First-principles data

With r2SCAN+rVV10, we obtain for amorphous Si₂N₂O with NH₂ (1.7 nm⁻²), OH (3.4 nm⁻²) and NH (3.4 nm⁻²), after adsorption of HF at 0.8 nm⁻² (surface unit cell of 1.18 nm²) (remark: a rebuilt layer, which a real surface needn't reach; from a provisional projection; one patch of a glass that a learned potential made; the starting surface has a lower form) a mean H-N ICOHP (added H bonded to 1 N) of -9.02 eV and a mean H-N bond order ICOBI (added H bonded to 1 N) of 0.83.